DFT results

According to HSE06+D3(BJ), trigonal Bi₂Sb₄Te₅Se (P3m1) (remark: doubtful: it includes the strain energy of another functional's geometry) has an excess enthalpy over a mechanical mixture of P3m1 Bi₆Te₅Se and P3m1 Sb₆Te₅Se of 10.13 meV/atom.
At the SevenNet-l3i5 (machine-learned potential) level, trigonal Bi₅SbTe₅Se (P3m1) (remark: doubtful: it includes the strain energy of another functional's geometry) shows an excess enthalpy over a mechanical mixture of P3m1 Bi₆Te₅Se and P3m1 Sb₆Te₅Se of 5.426 meV/atom.
At the HSE06+D3(BJ) level, trigonal BiSb₅Te₅Se (P3m1) (remark: doubtful: it includes the strain energy of another functional's geometry) shows an excess enthalpy over a mechanical mixture of P3m1 Bi₆Te₅Se and P3m1 Sb₆Te₅Se of 19.24 meV/atom.